Calculated properties

PBEsol gives K₃Cu₃Sb₂ (R3̄m, #166) a ρ_calc of 4.216 g/cm3, an average nearest-neighbour interatomic distance of 2.901 angstrom, a lattice constant a of 5.905 angstrom, a cell parameter along the c axis of 21.58 angstrom and a mean bond length between the Sb site and its 3 nearest neighbours of 2.512 angstrom.
PBEsol predicts that MgZn₄Se₃Te₂ (Cm, #8) (+2% (001) biaxial strain) (remark: doubtful) has a direction-averaged optical dielectric constant of 7.544 and an isotropically averaged refractive index n(λ → ∞) of 2.747.
PBEsol predicts that wurtzite BP (P6₃mc, #186) (uniaxial [112̄0] strain of -0.8%) has a lowest ω_opt(Γ) (< 0 if imaginary) of 209.6 cm^-1.
DD-PBE0 gives ScGaAl2N4 (P-42m) (+1.5% biaxial strain in the (001) plane, other dimensions held) a calculated direct band gap of 4.504 eV.
SevenNet-0 (machine-learned potential) gives Zn₂HgO₃ (R3̄m, #166) a single-crystal elastic constant C44 of 7.87 GPa and a ν_H of 0.440.
rVV10 predicts that ordered Zr₀.₅Ti₀.₅Te₃ (Pm, #6) has an atomic volume of 29.5 Å³/atom.
LDA gives VNi (Pm3̄m, #221) (remark: doubtful: the cell is unstable against strain in DFT) a single-crystal elastic constant C11 of 128.3 GPa, a single-crystal elastic constant C12 of 290.3 GPa and a single-crystal elastic constant C44 of 56.64 GPa.
SCAN predicts that LaYO₃ (P3m1, #156) (-1.5% (0001) biaxial strain) has a calculated band gap E_g of 4.56 eV.
HSE06 predicts that BaCaZnTe₃ (Cmcm, #63) (under +6.75% shear between [001] and [100]) has a calculated direct band gap of 2.280 eV.
HISS gives TaNbCSe₂ (C2/m, #12) a density of states N(E) averaged over approximately E_F ± 0.2 eV of 0.152 states/eV per atom.
r2SCAN predicts that SrMgSSe (R3m, #160) has a lowest ω_opt(Γ) (< 0 if imaginary) of 117.5 cm^-1, a direction-averaged optical dielectric constant of 5.033, an isotropically averaged refractive index n(λ → ∞) of 2.244 and a birefringence (n_e − n_o) of 0.013.
AM05 predicts that SrAl₂Si₂O₈ (P3̄, #147) has an atomic volume of 13.9 Å³/atom.